Calculated properties

Compound  Space group  Theory  Remark  Result
potassium molybdenum sulfide (KMo3S3)  P6_3/m  r²SCAN  -  middle principal plasma frequency normalised by the highest 0.01; mean interband contribution to Im ε between 800 and 2500 nm 0.2; volume-normalized absorption cross-section of a small spherical particle in water, averaged over λ = 700–1350 nm 0.9 μm² per μm³; volume-normalized absorption cross-section of a small spherical particle in water, averaged over λ = 400–700 nm 4.9 μm² per μm³
lithium zirconium sulfide (Li2Zr5S8)  C2/m  r²SCAN  -  middle principal plasma frequency normalised by the highest 0.97; mean interband contribution to Im ε between 800 and 2500 nm 20.2; volume-normalized absorption cross-section of a small spherical particle in water, averaged over λ = 700–1350 nm 9.3 μm² per μm³; volume-normalized absorption cross-section of a small spherical particle in water, averaged over λ = 400–700 nm 28.3 μm² per μm³
lithium germanide (LiGe)  I4_1/a  r²SCAN  only rough, in a semimetal  middle principal plasma frequency normalised by the highest 1
Cu-Be compound CuBe  Pm-3m  r²SCAN+rVV10  -  middle principal plasma frequency normalised by the highest 1
Pt-Au-Al compound PtAu2Al6  Immm  r²SCAN  -  middle principal plasma frequency normalised by the highest 0.98
Sr-Bi compound SrBi  P6_3/mmc  r²SCAN  only rough, in a semimetal  middle principal plasma frequency normalised by the highest 0.84
barium copper silicide (BaCuSi)  P6_3/mmc  r²SCAN  -  middle principal plasma frequency normalised by the highest 1
Li-Zn-Al-Sn compound Li5ZnAlSn  R3m  r²SCAN  -  middle principal plasma frequency normalised by the highest 1
InZrS2  R3m  r²SCAN  -  middle principal plasma frequency normalised by the highest 1; mean interband contribution to Im ε between 800 and 2500 nm 16.4; volume-normalized absorption cross-section of a small spherical particle in water, averaged over λ = 700–1350 nm 14.2 μm² per μm³; volume-normalized absorption cross-section of a small spherical particle in water, averaged over λ = 400–700 nm 12.8 μm² per μm³
Ba-Zn-Pb compound BaZnPb  P6_3/mmc  r²SCAN  only rough, in a semimetal  middle principal plasma frequency normalised by the highest 1
sodium zinc tin arsenide (Na2Zn3SnAs4)  Cm  r²SCAN  only rough, in a semimetal  middle principal plasma frequency normalised by the highest 0.72
mercury tantalum chloride (Hg4TaCl6)  C2/m  r²SCAN+rVV10  -  middle principal plasma frequency normalised by the highest 0.98